We ran DFT-PBE on the (110) surface of γ-TiAl (space group P4/mmm) (8.0 Å film) and found that its density of states within about 0.2 eV of the Fermi level is 1.111 states/eV per atom. We ran DFT-PBEsol on the (101) Ge2LaMn2 surface (space group I4/mmm, no. 139) (11.3 Å thick film) and found that its density of states within about 0.2 eV of the Fermi level is 0.746 states/eV per atom, its spin polarisation near the Fermi level is -19.49 % and its largest spin moment on one atom is 2.868 μB. When hafnium indium carbide MAX phase is calculated with vdW-DF-cx, the density of states within about 0.2 eV of the Fermi level is 0.246 states/eV per atom. We ran r²SCAN+rVV10 on the (100) N2TaV surface (space group Imm2, no. 44) (5.7 Å thick film) and found that its density of states within about 0.2 eV of the Fermi level is 0.735 states/eV per atom. When diniobium carbide (Nb2C) (space group P-3m1, no. 164) is calculated with DFT-PBEsol, the density of states within about 0.2 eV of the Fermi level is 0.480 states/eV per atom. We ran DFT-PBEsol on the (100) surface of RuCo2 (space group C2/m) (9.0 Å film) and found that its density of states within about 0.2 eV of the Fermi level is 1.281 states/eV per atom, its spin polarisation near the Fermi level is -11.45 % and its largest spin moment on one atom is 1.738 μB. We ran PBEsol+SOC on a (0001) slab of thallium (Tl) (space group P6_3/mmc, no. 194) (8.3 Å thick film) and found that its density of states within about 0.2 eV of the Fermi level is 0.800 states/eV per atom. We ran WC on the (001) B20 manganese monosilicide surface (6.7 Å thick film) and found that its density of states within about 0.2 eV of the Fermi level is 0.578 states/eV per atom, its spin polarisation near the Fermi level is -37.26 % and its largest spin moment on one atom is 2.930 μB. When the (110) surface of TiRuNiAl (space group P4mm) (10.7 Å film) is calculated with DFT-PBEsol, the density of states within about 0.2 eV of the Fermi level is 0.436 states/eV per atom. We ran DFT-PBE on the (100) D022 titanium trialuminide surface (3.8 Å thick film) and found that its density of states within about 0.2 eV of the Fermi level is 1.073 states/eV per atom. We ran revPBE on the (001) rocksalt yttrium bismuthide surface (12.7 Å thick film) and found that its density of states within about 0.2 eV of the Fermi level is 0.142 states/eV per atom. When a (010) surface slab of GeSiTh2 (slab thickness of about 12 Å, indexed in the ordered cell, Th atoms nearest the surface replaced with Lu) is calculated with DFT-r2SCAN, the density of states within about 0.2 eV of the Fermi level is 0.710 states/eV per atom. We ran vdW-DF-cx on the (100) Ge2NiZr surface (space group Pmn2_1, no. 31) (7.8 Å thick film) and found that its density of states within about 0.2 eV of the Fermi level is 0.463 states/eV per atom. When the (11-20) CoFe surface (space group P-6m2, no. 187) (8.5 Å thick film) is calculated with DFT-PBE (remark: doubtful), the density of states within about 0.2 eV of the Fermi level is 2.321 states/eV per atom. We ran LDA (VWN) on FeB-type titanium monosilicide (space group Pnma, no. 62) and found that its density of states within about 0.2 eV of the Fermi level is 0.301 states/eV per atom. When a 2D sheet of 2H-tantalum disulfide (N = 3 layers) is calculated with DFT (LDA), the density of states within about 0.2 eV of the Fermi level is 0.753 states/eV per atom. When the (010) HfSiTa surface (space group Pnma, no. 62) (5.4 Å thick film) is calculated with DFT-PBEsol, the density of states within about 0.2 eV of the Fermi level is 0.909 states/eV per atom. We ran PBEsol+D3(BJ) on the (001) Au3Cd2 surface (space group C2/m, no. 12) (4.7 Å thick film) (remark: doubtful) and found that its density of states within about 0.2 eV of the Fermi level is 0.267 states/eV per atom. When the (001) rocksalt titanium nitride surface (8.4 Å thick film) is calculated with DFT-PBE, the density of states within about 0.2 eV of the Fermi level is 0.522 states/eV per atom. When the (100) NbW surface (space group Cmmm, no. 65) (9.6 Å thick film) is calculated with WC, the density of states within about 0.2 eV of the Fermi level is 1.249 states/eV per atom. When the (010) C2NiY surface (space group Amm2, no. 38) (9.0 Å thick film) is calculated with DFT-r2SCAN, the density of states within about 0.2 eV of the Fermi level is 0.402 states/eV per atom. When CoFeMn (space group Fmm2, no. 42) is calculated with DFT-PBEsol (remark: doubtful), the density of states within about 0.2 eV of the Fermi level is 1.585 states/eV per atom, the mean Fermi velocity is 2.345 10⁵ m/s and the spin polarisation near the Fermi level is 7.76 %. We ran DFT-PBEsol on a (100) surface slab of tantalum trialuminide (TaAl3) (approximately 8 Å thick, with Ni on the outermost Al sites) and found that its density of states within about 0.2 eV of the Fermi level is 0.931 states/eV per atom. When RuTa (space group R-3m, no. 166) is calculated with DFT-PBE, the density of states within about 0.2 eV of the Fermi level is 1.185 states/eV per atom and the mean Fermi velocity is 4.271 10⁵ m/s.